According to the Boltzmann equation for a metal (on r2SCAN's electron-phonon coupling, with PBEsol's spin-orbit correction), Sc2HgN (Cmcm, orthorhombic) has an electron mean free path λ at 300 K (r2SCAN, with any SOC correction) of 4.9 nm, a r2SCAN electron-phonon resistivity at 300 K, SOC-corrected where applicable of 52.67 uOhm cm, a r2SCAN resistivity of a square wire of width 8 nm at 300 K, including any spin-orbit correction of 29.3 uOhm cm, an electron Drude lifetime τ_D at T = 300 K from r2SCAN, with spin–orbit correction if any of 13.7 fs, a resistivity anisotropy ρ_max/ρ_min of 10.39 and an electron-phonon resistivity at 300 K along the direction of highest conductivity of 23.44 uOhm cm.
At the phonons alone in r2SCAN, at 300 K level, CrB-type niobium monoboride shows an electron mean free path λ at 300 K (r2SCAN, with any SOC correction) of 16.2 nm and a r2SCAN electron-phonon resistivity at 300 K, SOC-corrected where applicable of 9.65 uOhm cm.
At the phonons alone in r2SCAN, at 300 K level, Ti3GeN (Cmcm, orthorhombic) shows an electron mean free path λ at 300 K (r2SCAN, with any SOC correction) of 5.7 nm and a r2SCAN electron-phonon resistivity at 300 K, SOC-corrected where applicable of 30.50 uOhm cm.
According to the Boltzmann equation for a metal (on r2SCAN's electron-phonon coupling, with PBEsol's spin-orbit correction), W2Tc3Al (P4/mmm) has an electron mean free path λ at 300 K (r2SCAN, with any SOC correction) of 15.3 nm, an intrinsic (phonon-limited) resistivity ρ at 300 K of 21.56 uOhm cm, a r2SCAN resistivity of a square wire of width 8 nm at 300 K, including any spin-orbit correction of 29.3 uOhm cm, an electron Drude lifetime τ_D at T = 300 K from r2SCAN, with spin–orbit correction if any of 16.3 fs, a ratio of worst-direction to best-direction resistivity in r2SCAN, after any SOC correction of 10.30 and a phonon-limited resistivity at 300 K along the most conductive direction (r2SCAN, with any spin-orbit correction) of 15.07 uOhm cm.